{"formula": "FePd2Ni6", "sg": "C2/m", "case": "(010) surface, 5.3 Å film", "xc": "HSE03", "remark": "doubtful: it includes the strain energy of another functional's geometry", "surface energy per unit area [J/m^2]": 1.6}
{"formula": "AlBN2", "sg": "R3m", "case": "(11-20) surface, 8.5 Å film", "xc": "SCAN+rVV10", "remark": "doubtful: it includes the strain energy of another functional's geometry", "surface energy per unit area [J/m^2]": 1.6}
{"formula": "orthorhombic KNa2P (100) surface", "sg": "Pmmn", "case": "4.9 Å film", "xc": "PET-OMat-S (machine-learned potential)", "surface energy per unit area [J/m^2]": 0.3}
{"formula": "tetragonal YZrAs (100) surface", "sg": "I4/mmm", "case": "4.0 Å film", "xc": "DFT (PBEsol)", "surface energy per unit area [J/m^2]": 1.5}
{"formula": "tetragonal ScZr3Cu4 (110) surface", "sg": "P4/mmm", "case": "9.1 Å film", "xc": "hybrid DFT (HSE06)", "remark": "doubtful: it includes the strain energy of another functional's geometry", "surface energy per unit area [J/m^2]": 1.6}
{"formula": "monoclinic Ni3Cu4 (001) surface", "sg": "C2/m", "case": "5.2 Å film", "xc": "PET-OMat-S (machine-learned potential)", "surface energy per unit area [J/m^2]": 2.0}
{"formula": "tetragonal Ti8Zn (100) surface", "sg": "I4/mmm", "case": "8.6 Å film", "xc": "DFT (r2SCAN)", "surface energy per unit area [J/m^2]": 2.2}
{"formula": "Ru2RhNi2Al5", "sg": "P4mm", "case": "(110) surface, 4.2 Å film", "xc": "DFT (PBEsol)", "surface energy per unit area [J/m^2]": 2.3}
{"formula": "cubic Mg3Ga (111) surface", "sg": "Pm-3m", "case": "5.0 Å film", "xc": "DFT (PBEsol)", "surface energy per unit area [J/m^2]": 0.6}
{"formula": "Ti2NbCo", "sg": "P4/mmm", "case": "(110) surface, 8.5 Å film", "xc": "PET-OMat-S (machine-learned potential)", "surface energy per unit area [J/m^2]": 1.8}
{"formula": "orthorhombic cobalt phosphosulphide (CoPS)", "sg": "Pmn21", "case": "(010) surface, 13.1 Å film", "xc": "DFT (r2SCAN)", "surface energy per unit area [J/m^2]": 1.6}
{"formula": "rhombohedral BaIrGa2 (11-20) surface", "sg": "R-3m", "case": "4.3 Å film", "xc": "DFT (r2SCAN)", "surface energy per unit area [J/m^2]": 0.8}
{"formula": "Sc5FeZn4", "sg": "P4/mmm", "case": "(110) surface, 4.6 Å film", "xc": "DFT (PBEsol)", "surface energy per unit area [J/m^2]": 1.4}
{"formula": "TiCo", "sg": "Cmcm", "case": "(001) surface, 7.9 Å film", "xc": "MEAM (force field)", "surface energy per unit area [J/m^2]": 2.4}
{"formula": "monoclinic TaNi6Cu5 (001) surface", "sg": "P2/m", "case": "12.2 Å film", "xc": "SevenNet-l3i5 (machine-learned potential)", "surface energy per unit area [J/m^2]": 1.4}
{"formula": "tetragonal In4GaAs4Sb (100) surface", "sg": "I-4m2", "case": "8.6 Å film", "xc": "hybrid DFT (HSE06)", "remark": "doubtful: it includes the strain energy of another functional's geometry", "surface energy per unit area [J/m^2]": 0.5}